When the gas-phase ion-pair formation e⁻ + YCl3(OMe2) → YCl2(OMe2)⁺ + Cl⁻ + e⁻ is calculated with CCSD(T)//ωB97X-D3(BJ) (remark: not checked against measurements), the thermochemical threshold energy at 0 K is 7.56 eV.
We ran B2GP-PLYP-D3(BJ)//ωB97X-D3(BJ) on the gas-phase ion-pair formation e⁻ + Sc(NEtMe)2(OH) → Sc(NEtMe)(OH)⁻ (rearranged) + NEtMe⁺ (rearranged) + e⁻ (remark: not checked against measurements) and found that its thermochemical threshold energy at 0 K is 8.33 eV.
When the gas-phase ion-pair formation e⁻ + Nb(NMe2) → Nb⁻ + NMe2⁺ (rearranged) + e⁻ is calculated with r2SCAN-D4//ωB97X-D3(BJ) (remark: not checked against measurements; an atom's spin-orbit lowering may be too small), the thermochemical threshold energy at 0 K is 8.86 eV.
We ran CCSD(T)//ωB97X-D3(BJ) on the gas-phase dissociative electron attachment e⁻ + Si(nBu)Cl3 → SiCl3⁻ + nBu (remark: not checked against measurements) and found that its thermochemical threshold energy at 0 K is 1.04 eV.
We ran r2SCAN-D4//ωB97X-D3(BJ) on the gas-phase ion-pair formation e⁻ + LaH(OiPr)2 → LaH(OiPr)⁺ + OiPr⁻ + e⁻ (remark: not checked against measurements) and found that its thermochemical threshold energy at 0 K is 8.03 eV.
We ran r2SCAN-D4//ωB97X-D3(BJ) on the gas-phase dissociative ionization e⁻ + PCl2(SMe) → PCl2 + SMe⁺ (rearranged) + 2 e⁻ (remark: not checked against measurements) and found that its thermochemical threshold energy at 0 K is 10.52 eV.
When the gas-phase DEA channel MoO₂Cl₂(thf) + e⁻ → MoO₂Cl₂⁻ + THF (thf: tetrahydrofuran) is calculated with PBE0-D3(BJ)//ωB97X-D3(BJ) (remark: not checked against measurements), the thermochemical threshold energy at 0 K is -2.08 eV.
We ran ωB97M-V//ωB97X-D3(BJ) on the gas-phase ion-pair formation e⁻ + YCl2(NiPr2) → YCl2⁻ + NiPr2⁺ (rearranged) + e⁻ (remark: not checked against measurements) and found that its thermochemical threshold energy at 0 K is 6.97 eV.
When the gas-phase dissociative ionization e⁻ + Mg(NMe2) → Mg + NMe2⁺ (rearranged) + 2 e⁻ is calculated with ωB97M-V//ωB97X-D3(BJ) (remark: not checked against measurements), the thermochemical threshold energy at 0 K is 6.79 eV.
When the gas-phase dissociative ionization e⁻ + MgCp(NHtBu) → Mg(NHtBu) + Cp⁺ + 2 e⁻ is calculated with r2SCAN-D4//ωB97X-D3(BJ) (remark: not checked against measurements), the thermochemical threshold energy at 0 K is 11.63 eV.
When the gas-phase dissociative electron attachment e⁻ + SbCl2(NHtBu) → SbCl2 + NHtBu⁻ is calculated with PBE0-D3(BJ)//ωB97X-D3(BJ) (remark: not checked against measurements), the thermochemical threshold energy at 0 K is 2.01 eV.
We ran PBE0-D3(BJ)//ωB97X-D3(BJ) on the gas-phase dissociative electron attachment e⁻ + BMe2(NC4H8) → BMe(NC4H8)⁻ + CH3 (ligand: pyrrolidino) (remark: not checked against measurements) and found that its thermochemical threshold energy at 0 K is 4.51 eV.
When the gas-phase dissociative ionization e⁻ + TeCl(NHtBu) → Te(NHtBu)⁺ + Cl + 2 e⁻ is calculated with r2SCAN-D4//ωB97X-D3(BJ) (remark: not checked against measurements; a ground state's spin is unsure), the thermochemical threshold energy at 0 K is 10.18 eV.
We ran ωB97M-V//ωB97X-D3(BJ) on the gas-phase dissociative electron attachment e⁻ + TiCl3(dmp) → TiCl3 + dmp⁻ (dmp: 3-dimethylaminopropyl) (remark: not checked against measurements) and found that its thermochemical threshold energy at 0 K is 2.61 eV.
We ran B2GP-PLYP-D3(BJ)//ωB97X-D3(BJ) on the gas-phase dissociative ionization e⁻ + TiH(iPr)3 → TiH(iPr)2 + iPr⁺ + 2 e⁻ (remark: not checked against measurements) and found that its thermochemical threshold energy at 0 K is 9.85 eV.
When the gas-phase dissociative ionization e⁻ + Co(CO)2(NO)(NMe3) → Co(CO)2(NMe3) + NO⁺ + 2 e⁻ is calculated with PBE0-D3(BJ)//ωB97X-D3(BJ) (remark: not checked against measurements), the thermochemical threshold energy at 0 K is 11.59 eV.
We ran B2GP-PLYP-D3(BJ)//ωB97X-D3(BJ) on the gas-phase ion-pair formation e⁻ + MoCl4(thf)2 → MoCl3(thf)2⁺ + Cl⁻ + e⁻ (thf: tetrahydrofuran) (remark: not checked against measurements) and found that its thermochemical threshold energy at 0 K is 5.65 eV.
We ran ωB97M-V//ωB97X-D3(BJ) on the gas-phase ion-pair formation e⁻ + Cr(CO)4(CNMe) → Cr(CO)4⁺ + CNMe⁻ (as loosely held pieces) + e⁻ (CNMe: methyl isocyanide) (remark: not checked against measurements; far from the other functionals; a ground state's spin is unsure) and found that its thermochemical threshold energy at 0 K is 8.21 eV.
We ran r2SCAN-D4//ωB97X-D3(BJ) on the gas-phase dissociative ionization e⁻ + SeMe(NHtBu) → Se(NHtBu) + CH3⁺ + 2 e⁻ (remark: not checked against measurements) and found that its thermochemical threshold energy at 0 K is 12.19 eV.
When the gas-phase ion-pair formation e⁻ + LaEt3 → LaEt2⁺ + C2H5⁻ + e⁻ is calculated with r2SCAN-D4//ωB97X-D3(BJ) (remark: not checked against measurements), the thermochemical threshold energy at 0 K is 7.56 eV.
When the gas-phase dissociative ionization e⁻ + GeF(hmds) → Ge(hmds) + F⁺ + 2 e⁻ (hmds: bis(trimethylsilyl)amido) is calculated with r2SCAN-D4//ωB97X-D3(BJ) (remark: not checked against measurements), the thermochemical threshold energy at 0 K is 23.06 eV.
We ran B2GP-PLYP-D3(BJ)//ωB97X-D3(BJ) on the gas-phase dissociative ionization e⁻ + BMe2Ph → BMePh⁺ + CH3 + 2 e⁻ (remark: not checked against measurements) and found that its thermochemical threshold energy at 0 K is 10.01 eV.
We ran ωB97M-V//ωB97X-D3(BJ) on the gas-phase dissociative ionization e⁻ + MnCp(CO)(OH2) → MnCp(CO)⁺ + H2O + 2 e⁻ (remark: not checked against measurements; a ground state's spin is unsure) and found that its thermochemical threshold energy at 0 K is 6.40 eV.
We ran B2GP-PLYP-D3(BJ)//ωB97X-D3(BJ) on the gas-phase dissociative electron attachment e⁻ + La(OEt)3 → La(OEt)2 + OEt⁻ (remark: not checked against measurements) and found that its thermochemical threshold energy at 0 K is 2.99 eV.
We ran r2SCAN-D4//ωB97X-D3(BJ) on the gas-phase dissociative ionization e⁻ + MgCp2(OH2) → MgCp2 + H2O⁺ + 2 e⁻ (remark: not checked against measurements) and found that its thermochemical threshold energy at 0 K is 12.61 eV.
We ran PBE0-D3(BJ)//ωB97X-D3(BJ) on the gas-phase dissociative ionization e⁻ + Mg(OH)(hfac) → Mg(OH)⁺ + hfac + 2 e⁻ (hfac: hexafluoroacetylacetonato) (remark: not checked against measurements) and found that its thermochemical threshold energy at 0 K is 12.77 eV.
We ran B2GP-PLYP-D3(BJ)//ωB97X-D3(BJ) on the gas-phase ion-pair formation e⁻ + B(NMe2) → B⁻ + NMe2⁺ (rearranged) + e⁻ (remark: not checked against measurements) and found that its thermochemical threshold energy at 0 K is 10.64 eV.
When the gas-phase dissociative electron attachment e⁻ + GaCl3(SMe2) → GaCl2(SMe2) + Cl⁻ is calculated with CCSD(T)//ωB97X-D3(BJ) (remark: not checked against measurements), the thermochemical threshold energy at 0 K is 0.92 eV.
We ran r2SCAN-D4//ωB97X-D3(BJ) on the gas-phase dissociative electron attachment e⁻ + Zr(NHMe)(NMe2)3 → Zr(NMe2)3 + NHMe⁻ (remark: not checked against measurements) and found that its thermochemical threshold energy at 0 K is 3.47 eV.
When the gas-phase dissociative electron attachment e⁻ + CrO2(NMe2)2 → CrO(NMe2)2⁻ + O is calculated with PBE0-D3(BJ)//ωB97X-D3(BJ) (remark: not checked against measurements; the double hybrid and the other functionals disagree), the thermochemical threshold energy at 0 K is 3.41 eV.
When the gas-phase ion-pair formation e⁻ + MoCl5(SMe) → MoCl5⁻ + SMe⁺ (rearranged) + e⁻ is calculated with r2SCAN-D4//ωB97X-D3(BJ) (remark: not checked against measurements), the thermochemical threshold energy at 0 K is 4.93 eV.
When the gas-phase dissociative electron attachment e⁻ + TeMe(NHtBu) → Te(NHtBu)⁻ + CH3 is calculated with r2SCAN-D4//ωB97X-D3(BJ) (remark: not checked against measurements), the thermochemical threshold energy at 0 K is 0.41 eV.